{"compound": "ThScSb", "space_group": "I4/mmm", "method": "r²SCAN+rVV10", "D_calc [g/cm3]": 8.12, "E_coh per atom [eV atom⁻¹]": 5.28, "D(EF) [per eV per atom]": 0.79}
{"compound": "AgPaTe3", "space_group": "Cm", "method": "r²SCAN+rVV10", "D_calc [g/cm3]": 7.78, "E_coh per atom [eV atom⁻¹]": 4.07, "D(EF) [per eV per atom]": 0.443}
{"compound": "ZrSi3", "space_group": "Cmcm", "system": "no spin", "method": "r2SCAN", "D_calc [g/cm3]": 4.06, "E_coh per atom [eV atom⁻¹]": 5.23, "D(EF) [per eV per atom]": 0.26}
{"compound": "LuNi2B2C", "space_group": "I4/mmm", "method": "r2SCAN", "D_calc [g/cm3]": 8.68, "ΔE vs. competing phases [meV atom⁻¹]": -19, "E_coh per atom [eV atom⁻¹]": 6.16, "D(EF) [per eV per atom]": 0.55}